| Formula | Case | Theory | Remark | Result |
|---|---|---|---|---|
| decomposition of adsorbed acetylacetonate to CH₃C(O)CHC(CH₂)O* and H* over Rh(100) | acac: acetylacetonate | harmonic transition-state theory on optB88-vdW//rev-vdW-DF2 | the same calculation in rev-vdW-DF2 missed its lab check on barriers | log10(k1/s⁻¹), forward step, T = 200 °C 9.0; log10(k1/s⁻¹), forward step, T = 300 °C 9.5; log10(k1/s⁻¹), forward step, T = 400 °C 9.8; log₁₀(k_−1/s⁻¹), reverse step, per site with θ = 1 for each reacting adsorbate, T = 300 °C 6.3 |
| reaction CH3OH* → CH3* + OH* on Ir(211) precovered with 1.6 hfac per nm² | 1.82 nm² cell, hfac: hexafluoroacetylacetonate | harmonic transition-state theory on r²SCAN+rVV10//rev-vdW-DF2 | the same calculation in rev-vdW-DF2 missed its lab check on clean surfaces' barriers | log10(k1/s⁻¹), forward step, T = 200 °C -3.9; log10(k1/s⁻¹), forward step, T = 300 °C -0.8; log10(k1/s⁻¹), forward step, T = 400 °C 1.4; log₁₀(k_−1/s⁻¹), reverse step, per site with θ = 1 for each reacting adsorbate, T = 300 °C -7.9 |
| reaction MoCp2* + O* → Mo(Cp)* + cyclo[CH(O)CHCHCHCH]* on Mo(321) | - | harmonic transition-state theory on RPBE//rev-vdW-DF2 | an adsorbate's ring lies on the surface, and has nearly left its metal; the barrier may be far too high, as the path may not begin at the reactant's lowest pose; only an estimate, as no saddle converged | base-10 logarithm of the per-site forward rate constant in s⁻¹ at 200 °C and unit coverages -15.9; base-10 logarithm of the per-site forward rate constant in s⁻¹ at 300 °C and unit coverages -10.7; base-10 logarithm of the per-site forward rate constant in s⁻¹ at 400 °C and unit coverages -7.0 |
| reaction Ru(CH2CHCHCH2)(PhEt)* → Ru(PhEt)* + CH2CHCHCH2* on Ru(10-15) precovered with 5.9 NH per nm² | 1.69 nm² cell, PhEt: ethylbenzene | harmonic transition-state theory on RPBE//rev-vdW-DF2 | the layer rearranges into a higher form than its reference, and a lower one may exist; the search may have missed a lower arrangement of the layer; may be too fast, as any rise to the separated fragments isn't counted; the reactant is unbound in this method, so this means little | log10(k1/s⁻¹), forward step, T = 200 °C 8.7; log10(k1/s⁻¹), forward step, T = 300 °C 9.5; log10(k1/s⁻¹), forward step, T = 400 °C 10.0 |